Simulation summary

Calculations on trigonal Cu2LaSrSb2 (space group P-3m1) with MACE-MPA-0 (machine-learned potential) yield an isotropic shear modulus μ (Hill approximation) of 32.01 GPa, a polycrystalline Young's modulus (Hill) of 79.61 GPa, an elastic stiffness constant C11 of 110.3 GPa, an elastic stiffness constant C12 of 41.43 GPa, an elastic stiffness constant C13 of 28.91 GPa and an elastic stiffness constant C33 of 65.94 GPa. Calculations on trigonal ZnPdY (space group P31m) with HSE06 hybrid DFT yield a density of states within about 0.4 eV of the Fermi energy of 0.554 states/eV per atom. With HSEsol, we obtain for the (10-10) hexagonal Al2Ti surface (space group P63/mmc) (13.2 Å thick) a density of states within about 0.2 eV of the Fermi energy of 0.323 states/eV per atom. Calculations on a film with its surfaces parallel to the (11-20) planes of SnTa4C2P (thickness: approx. 8 Å, indexing: ordered cell, substitution: Ge for outermost Sn) with HSE03 yield a work function φ of 4.20 eV. Calculations on tetragonal Al2Ni2PtRu (space group P4mm) with DFT (PBEsol) yield an E_f of -0.42 eV/atom. Calculations on a substitutional chromium impurity at the aluminum site (Cr_{Al}) in wurtzite AlN (substituted fraction x = 1/36) with SevenNet-0 (machine-learned potential) yield a substitutional energy of 2.72 eV. With PBEsol+DMFT, we obtain for a substitutional titanium impurity at the manganese site (Ti_{Mn}) in tetragonal MnInCu2Se4 (space group I-42m) (substituted fraction x = 1/4) a maximum long-time d-shell magnetic moment in the paramagnetic phase of 4.408 Bohr magnetons and a largest equal-time local magnetic moment of any d shell of 4.463 Bohr magnetons. With MS0, we obtain for tetragonal Y2O2BrI (space group P4mm) a computed E_g^dir of 4.466 eV. Calculations on the (10-10) hexagonal CaO surface (space group P63/mmc) (10.3 Å thick) with DFT-LDA yield an E_vac − E_CBM of 1.73 eV. Experiment gives CaO (Fm-3m) an electron affinity of 0.8 eV (approximate). Calculations on spinel Ni2GeO4 with HSE06 hybrid DFT yield a computed largest gap near E_F of 3.781 eV, a computed highest occupied to lowest unoccupied eigenvalue gap of 3.781 eV and a maximum site-projected spin moment of 1.740 Bohr magnetons. In the lab, it shows an ordered moment of 2.2 μB (spinel, for Ni, neutron diffraction). With HSE06 hybrid DFT, we obtain for the neutral hydrogen interstitial (H_{i}) in rhombohedral Bi2AgRuO6 (space group R3) (periodic cell with 30 atoms) a computed largest gap near E_F of 0.631 eV, a computed highest occupied to lowest unoccupied eigenvalue gap of 0.631 eV, a total spin magnetic moment of the cell of 8 Bohr magnetons and a maximum site-projected spin moment of 1.720 Bohr magnetons. With DFT (PBEsol), we obtain for a substitutional nickel impurity at the cobalt site (Ni_{Co}) in tetragonal Pd2Pt9Co (space group P4/mmm) (substituted fraction x = 1/4) (remark: not the ground state) a density of states within about 0.4 eV of the Fermi energy of 1.416 states/eV per atom, a spin polarisation near the Fermi level of -14.31 % and a maximum site-projected spin moment of 2.111 Bohr magnetons. Calculations on orthorhombic EuSeO3Cl (space group Pnma) with r2SCAN meta-GGA yield an E_f of -1.93 eV/atom. Calculations on a substitutional gallium impurity at the zinc site (Ga_{Zn}) in tetragonal MnZn2AgS4 (space group I-42m) (substituted fraction x = 1/8) with r2SCAN meta-GGA yield a substitutional energy of -0.60 eV. With SevenNet-l3i5 (machine-learned potential), we obtain for tetragonal Ru2La2Na3CsO12 (space group P-4m2) an E_f of -1.59 eV/atom. Calculations on a substitutional strontium impurity at the barium site (Sr_{Ba}) (site 1 of 2) in rhombohedral W2Ba3O9 (space group R-3m) (substituted fraction x = 1/12) with r²SCAN+SOC yield a substitutional energy of -0.06 eV. With DFT (PBEsol), we obtain for a neutral fluorine monovacancy (V_{F}) (site 1 of 3) in triclinic RhRb3F6 (space group P-1) (periodic cell with 30 atoms) a total spin magnetic moment of the cell of 1 Bohr magnetons and a maximum site-projected spin moment of 0.583 Bohr magnetons. Calculations on a substitutional hafnium impurity at the tantalum site (Hf_{Ta}) in orthorhombic TaY3O7 (space group Cmcm) (substituted fraction x = 1/4) with r2SCAN meta-GGA (remark: doubtful) yield a total spin magnetic moment of the cell of 0.366 Bohr magnetons and a maximum site-projected spin moment of 0.152 Bohr magnetons. Calculations on a substitutional lithium impurity at the magnesium site (Li_{Mg}) (site 2 of 2) in monoclinic ordered Mg0.75Zn0.25O (space group C2/c) (substituted fraction x = 1/12) with r²SCAN+D3(BJ)-ATM (remark: doubtful: the moment doesn't fit the electron count, so bands are partly filled on this k-mesh) yield a computed largest gap near E_F of 4.039 eV and a computed highest occupied to lowest unoccupied eigenvalue gap of 0.000 eV. Calculations on trigonal Al2La3Mg (space group P-3m1) with r2SCAN meta-GGA yield a lattice parameter a of 5.461 angstrom, a unit cell dimension c of 13.39 angstrom, a theoretical density of 4.755 g/cc, a ⟨d_NN⟩ of 3.285 angstrom and a minimum distance between any two atoms of 3.243 angstrom. With vdW-DF3-opt1, we obtain for a substitutional arsenic impurity at the zinc site (As_{Zn}) in lithium niobate-type ZnGeO3 (substituted fraction x = 1/8) a substitutional energy of 3.13 eV. Calculations on antiperovskite Cr3NAs with r2SCAN meta-GGA yield a total magnetic moment per atom of 0.72 μ_B/atom. With r²SCAN+D3(BJ), we obtain for a sheet of Ta5Te2 (space group I4/mmm) (2 layers) an energy of cleavage of 0.68 J/m². Calculations on the (110) tetragonal ZnPt2Fe surface (space group P4/mmm) (3.9 Å thick) with HSE06 hybrid DFT yield a density of states within about 0.2 eV of the Fermi energy of 0.337 states/eV per atom and a maximum site-projected spin moment of 3.517 Bohr magnetons.